Simulation summary

Task: estimate the hybrid DFT (HSE06) result for Mg2CdZnO4(11-20) (P3m1) (thickness t = 6.6 Å).
Answer: calculated smallest direct gap 3.205 eV

Q: What does DFT (LDA) give for K2S (Fm-3m)?
A: The calculated smallest direct gap is 2.643 eV.

Q: What does DFT (r2SCAN) give for a (010)-oriented surface of sinoite (Si2N2O) (thickness t = 11.0 Å)?
A: The calculated smallest direct gap is 3.808 eV.

Q: What does DFT-PBEsol give for CsLuS2(11-20) (P6_3/mmc) (thickness t = 5.9 Å)?
A: The calculated smallest direct gap is 1.853 eV.